Simulation summary

tungsten silicide (WSi2), step along [001] on the (110) surface, C11b structure, unreconstructed, one layer high; DFT-PBEsol (remark: not checked against measurements; fitted to a few narrow terraces); step-step interaction coefficient A (energy per unit length A/w², terrace width w) 816 meV Å
cubic Pt (Fm-3m), step along [010] on the (100) surface, unreconstructed, one layer high; r2SCAN+rVV10 on rescaled PBEsol geometries (remark: not checked against measurements; fitted to a few narrow terraces); step-step interaction coefficient A (energy per unit length A/w², terrace width w) 571 meV Å